DFT results

Within DFT (r2SCAN), neutral Pd on the Mg site (Pd_Mg) in Mg₂TiPd₉ in No. 123 (48-atom cell, chemical potentials of the pure elements) is found to have a formation energy E_f of 1.65 eV.
Mn₆CoNiP₈ in No. 8 was studied in DFT (r2SCAN), where its DOS near EF (about ±0.4 eV) equals 0.574 states/eV per atom.
Within DFT (r2SCAN), the neutral C vacancy (V_C) (site 4 of 4) in ordered Ge₁.₇₅Si₀.₂₅C in No. 156 (36-atom simulation cell) (remark: doubtful: the result may have an error that comes from the set-up or the analysis) is found to have an average outward movement of the atoms coordinating the defect site of 0.249 angstrom.
Ba₃Mg₂As₄ in No. 12 was studied in hybrid DFT (HSE06), where its theoretical min. direct gap equals 0.289 eV.
the Mn₂Au₃Al(110) surface in No. 99 (film thickness 4.8 Å) was studied in DFT (r2SCAN), where its maximum site-projected spin moment equals 4.375 μ_B.
A neutral Y interstitial in Y3AlO6 in R-3 (40-atom cell, from the pure elements) was studied in r²SCAN+D3(BJ)-ATM, where its formation energy E_f equals 5.40 eV.
A neutral H vacancy (2-fold site) in KH3Cu2Se2O10 in C2/m (36-atom cell) was studied in PBEsol+DMFT, where its long-time d-shell moment in the paramagnet (maximum over sites) equals 1.008 μ_B and its highest instantaneous on-site magnetic moment of the d electrons equals 1.081 μ_B.
Within DFT (LDA), the Sc₄FeTe(001) surface in No. 15 (film thickness 10.1 Å) (remark: doubtful: it includes the strain energy of another functional's geometry) is found to have a surface energy per unit area of 1.45 J/m^2.
wurtzite BeSe in No. 186 was studied in HSE06+BSE, where its median of the energy distribution of optical transitions equals 6.237 eV.
Mn₂Hf₃S₈ in No. 12 was studied in PET-OMat-S (machine-learned potential), where its mean atomic volume equals 21.5 Å^3/atom.
Within r²SCAN+rVV10, N replacing Se (N_Se) (next to 1 Ag, 2 Sc and 1 Zr) in ScAgZrSe₄ in No. 74 (1/32 substitution) is found to have a substitutional energy of 1.37 eV.
Within hybrid DFT (HSE06), the (110) surface of Mg3BN3 in P4/mmm (4.4 Å film) is found to have a conduction band minimum below the vacuum level of 2.77 eV.
The (110) surface of Ta2Co2AlSb in I-42d (6.1 Å film) was studied in r²SCAN+rVV10 (remark: doubtful: it includes the strain energy of another functional's geometry), where its surface energy per unit area equals 2.75 J/m^2.
Within PET-OMAD-S (machine-learned potential), the LaHg₂(112̄0) surface in No. 191 (film thickness 12.5 Å) is found to have a surface energy per unit area of 0.83 J/m^2.
The neutral Ni vacancy (V_Ni) (next to 4 Fe and 8 Ni) in FeNi₆Ge in No. 123 (32-atom simulation cell) was studied in r²SCAN+rVV10, where its DOS near EF (about ±0.4 eV) equals 0.579 states/eV per atom, its spin polarization near EF equals -43.57 %, its net spin magnetic moment per cell equals 24.34 μ_B and its maximum site-projected spin moment equals 3.264 μ_B.
The (100) surface of LaPdGaAl2 in Imm2 (8.6 Å film) was studied in DFT (LDA), where its DOS near EF (about ±0.2 eV) equals 0.696 states/eV per atom.